Computed values

[GAM] Pt3AgZn2 (space group P4/mmm): ΔE_f = -0.39 eV atom⁻¹
[r²SCAN] Ag5PdAl intermetallic (space group P1): a = 4.828 angstrom, b-axis lattice constant = 4.994 angstrom, lattice parameter c = 5.033 angstrom, mass density = 9.649 g/cm3, average nearest-neighbor distance ⟨d_NN⟩ = 2.758 angstrom, shortest Pd nearest-neighbour distance = 2.691 angstrom
[PBEsol] HfTaMn2 (space group Fm-3m): mass density = 13.53 g/cm3, average nearest-neighbor distance ⟨d_NN⟩ = 2.655 angstrom
[AM05] silver cadmium aluminum selenide AgCd2AlSe4 (space group Cm), under uniaxial strain of +1.5% in the [100] direction: computed VBM–CBM gap = 0.23 eV
[PBEsol] SrCuSn intermetallic (space group P63/mmc): mass density = 5.681 g/cm3, average nearest-neighbor distance ⟨d_NN⟩ = 2.851 angstrom, a = 4.411 angstrom, lattice parameter c = 9.361 angstrom, mean Sn-site bond distance (CN = 3) = 2.547 angstrom
[LDA] Ge2SnS3 (space group P-3m1): ΔE_f = -0.48 eV atom⁻¹
[HSE06] TiVCr2N4 (space group Pmm2), at 3 GPa (remark: doubtful): largest atomic spin magnetic moment = 2.634 μB
[HSE06] VTaMoIr (space group F-43m): elastic constant C44 = 107.7 GPa, ν_VRH = 0.310, longitudinal sound velocity v_l (polycrystalline) = 5.523 km/s, transverse acoustic velocity v_T in polycrystalline form = 2.900 km/s, Debye temperature (elastic) = 391.8 K